DFT results

Li2VO2 in P-3m1
functional: r2SCAN
largest atom-resolved magnetic moment: 2.15 μB
volume magnetization μ0M: 0.00 T
FM stabilisation energy against the most favourable competing order: -219 meV per magnetic atom